DFT results

compound, system, theory, on-site force constant of Rh (softest direction) [eV/Å²], on-site force constant of Rh (intermediate direction) [eV/Å²], on-site force constant of Rh (stiffest direction) [eV/Å²]
B4 ZnO, "Zn-site Rh, charge state 0, 3 unpaired spins", HSE06, 8.7, 9.8, 9.8